bcc W(110) / D513 Ni2Al3(11-20) junction, listed from the bottom up, matched at 9:2 surface cells, strained by up to 1.6%, each crystal's close-packed rows turned from the last one's by 12°
functional: PBEsol + Landauer transport
remark: the same calculation in r2SCAN missed its lab check on sharp joins of pure metals; an idealized interface
resistance-area product: 2.82 fΩ m²
mean electron reflection probability for incidence from the lower W: 72.3 %
mean R for electrons entering the interface from the upper Ni$_2$Al$_3$: 60.8 %
area-normalised Landauer conductance, G/A: 0.2359 ×10¹⁵ S/m²

amorphous SiO$_2$ with 4.1 OH per 100 Å² of surface, reaction O-H* + Ru(tmm)(CO)3 → O-Ru(CO)3(tmm·H)* (Ru(tmm)(CO)3 = tricarbonyl(trimethylenemethane)ruthenium) at a full inhibitor layer of acetic acid (bound by AcOH + OH* → C2H3O2* + H2O; 3.4 per nm²), less one molecule per cell,, 1.45 nm² cell
functional: optB88-vdW//r2SCAN+rVV10
remark: not checked against measurements; one patch of a glass that a learned potential made; the slab has a lower form
E$_{TS}$ relative to the separated reactants: 0.47 eV
activation energy from the adsorbed state: 1.26 eV
transition-state destabilization by the inhibitor (positive if raised), inhibited minus uninhibited surface at their respective best sites: 0.57 eV
energy change of reaction from isolated reactants to adsorbed products: -0.68 eV

an isolated pair of neutral H and Br atoms, lowest electronic state found, relative to the separate atoms
functional: scalar-relativistic ωB97M-V
remark: not checked against measurements
E$_{int}$ at R = 1.2 Å: -3.071 eV

beta-Si3N4 [P63/m], Ti on Si's site next to a vacancy of N, charge -2, spin 1/2, on the N site with 3 Si at a mean 1.74 Å, about Cs symmetry, nucleus: Si with 4 N at 1.68 to 1.75 Å, 3.29 Å from the atom with the most spin
functional: PBEsol on HSE06 geometries
remark: the isotropic part lacks core polarization
²⁹Si a$_{iso}$: -34.1 MHz
²⁹Si anisotropic hyperfine parameter b (with A∥ = a + 2b): -1.60 MHz

monoclinic HfO$_2$, vacancy-Mg pair (V$_{O}$–Mg$_{Hf}$), charge -1, spin 1/2, on the O site with 3 Hf at a mean 2.08 Å, about C1 symmetry, nucleus: O with 3 Hf at 2.05 to 2.11 Å, 2.11 Å from the atom with the most spin
functional: HSE06
isotropic hyperfine interaction with the oxygen-17 nucleus: -6.89 MHz
anisotropic ¹⁷O hyperfine coupling constant b (A∥ = a + 2b): -3.56 MHz
¹⁷O quadrupolar coupling constant C$_Q$: -1.23 MHz
η$_{EFG}$: 0.86
site spin magnetisation (Voronoi-cell integration): 0.056 electrons
l = 0 projected spin population in the atom's PAW sphere: 0.001 electrons

(2×1)-reconstructed Si(100) with one H on every dimer atom after H→Br exchange of 3.4 per nm², 1.18 nm² cell
functional: r2SCAN+rVV10
initial mean Bader charge of surface Si later bonded to 1 added Br: 0.68 e
⟨q$_{Bader}$⟩ after modification, surface Si coordinated by 1 added Br: 0.54 e
mean interatomic distance, prior to modification, along the Si–Si back bonds that stay intact, for surface Si binding 1 added Br: 2.373 Å
mean Si–Si back-bond length after modification, intact back bonds of surface Si bonded to 1 added Br: 2.373 Å

fcc-Cu(111)/rs-TiC(001)/fcc-Cu(111) with a 4-atomic-layer TiC film, listed from the bottom up, matched at 5:3:5 surface cells, strained by up to 1.8%, each crystal's close-packed rows turned from the last one's by 14° then 14°, the two leads aligned
functional: PBEsol
remark: the same calculation in r2SCAN missed its lab check; an idealized interface
W$_{ad}$ between the TiC and the upper Cu: 2.17 J m⁻²

an O vacancy near the interface of amorphous Al2O3 on amorphous InGaZnO4, 5.1 Å into the amorphous Al2O3 from interface 2
functional: r2SCAN
remark: one site in one model; shallow levels aren't counted; includes a wider rearrangement of the stack; a lower structure may be missing
thermodynamically stable charge state for all Fermi levels in the gap of amorphous InGaZnO$_4$: 2 e

gas-phase dissociative ionization e⁻ + GaF3(py) → GaF2(py) + F⁺ + 2 e⁻, py: pyridine
functional: ωB97M-V//ωB97X-D3(BJ)
remark: not checked against measurements
thermochemical threshold at 0 K: 23.06 eV

zinc telluride ZnTe, substitutional P on the Te site (P$_{Te}$), with the pure elements as reservoirs
functional: r2SCAN+rVV10 with HSE06 band edges
remark: not checked against measurements
defect formation energy with E$_F$ halfway between the VBM and CBM: 0.45 eV
energetically most favorable charge state, Fermi level halfway between VBM and CBM: -1 e

gas-phase ion-pair formation e⁻ + AlMe(OSiMe3) → Al(OSiMe3)⁺ + CH3⁻ + e⁻
functional: PBE0-D3(BJ)//ωB97X-D3(BJ)
remark: not checked against measurements
thermochemical threshold at 0 K: 9.98 eV

In$_2$S$_3$ monolayer (α-In$_2$Se$_3$ prototype), at -2% biaxial strain, relaxed from a polar start, fourfold metal below and sixfold above
functional: HSE06 on r2SCAN+rVV10 geometries
remark: not checked against measurements; another form is lower than the polar one
2D polarization P$_z$ (+z upward, normal to the layers): -15.28 pC/m
V(top vacuum) − V(bottom vacuum): -1.726 V

Ir(111)-(2×2) with 0.25 ML of O in fcc sites, O atom (in CHO; bonded to C, and to Ir of the surface) of reacted HCHO (split into CHO (on Ir and O) and H (on Ir)), coverage 0.98 per nm²
functional: RPBE ΔSCF on r2SCAN+rVV10 geometries
remark: other products may be lower
O 1s core-electron binding energy (CEBE) from E$_F$ on a scale anchored to one measured line: 531.46 eV

InGaZnO$_4$ with an amorphous structure, O atom (neighbours Ga at 1.84 Å (which has 4 O), Ga at 1.93 Å (4 O), Zn at 2.11 Å (5 O), In at 2.39 Å (4 O); 2.43 Å from the defect) at an O vacancy holding one H (charge +1; as H on metal; the missing O was bonded to 3 In and 1 Ga; nearest metals In at 1.9 Å, In at 2.1 Å, Ga at 2.4 Å, In at 2.4 Å and Ga at 3.3 Å)
functional: HSE06 ΔSCF on r2SCAN geometries
remark: not checked against measurements; a learned potential made the glass; includes a lasting rearrangement of the glass; without the cell's charged background, about 0.2 eV higher per unit of positive charge
O 1s binding energy relative to the average for oxygen in the defect-free film: 0.52 eV

clean Cu(111) single-crystal surface, ordered monolayer of the phosphonic acid C4H11O3P (R-PO(OH)2 → RPO3H* + ½ H2, R = butyl), 5.21 molecules per nm², 2 per cell
functional: r2SCAN+rVV10 on rev-vdW-DF2 geometries
remark: this kind of calculation missed its lab check; such changes were mostly too negative
work function shift ΔΦ on coating: -1.14 eV

adsorbed SiH$_4$ + adsorbed Cl → adsorbed SiH$_3$ + adsorbed HCl on Si-terminated tetragonal WSi$_2$(112)
functional: r2SCAN+rVV10//rev-vdW-DF2
remark: the same calculation in rev-vdW-DF2 missed its lab check
reaction barrier referenced to the separately adsorbed reactants: 1.55 eV